DFT results

r²SCAN run on PtCuPTe2 (Cmc21) finished: formation energy = -0.28 eV per atom